Simulation summary

Within DFT-HSE06, SnAu3Sb2 (I4/mmm, No. 139) is found to have a density of states within about 0.2 eV of the Fermi level of 0.335 states/eV per atom.
Within DFT-PBEsol, Mn2Mg2SeTe3 (P-4m2, No. 115) (using the Mg2Zn2SeTe3 cell parameters) is found to have a largest spin moment on one atom of 4.305 μB.
PtAg2F6 (R-3, No. 148) was studied in r2SCAN+SOC, where its volume equals 14.2 Å³ per atom.
InHfSc2C (P4/mmm, No. 123) was studied in MACE-MPA-0 (machine-learned potential) (remark: without LO-TO splitting), where its highest zone-center phonon equals 386 cm⁻¹.